calcium silver titanium sulfide (CaAg$_{2}$TiS$_{4}$) (I$\bar{4}$, no. 82)
functional: DFT (PBEsol)
lowest optical phonon at the zone centre (negative if imaginary): 27.13 cm⁻¹
mean electronic relative permittivity: 7.380
long-wavelength refractive index (mean over directions): 2.717
birefringence (extraordinary less ordinary index): -0.122

GaAl$_{3}$S$_{4}$Se$_{2}$ (Cm, no. 8), on the lattice of Al3InS4Se2
functional: HSE06 hybrid DFT
lowest optical phonon at the zone centre (negative if imaginary): 55.72 cm⁻¹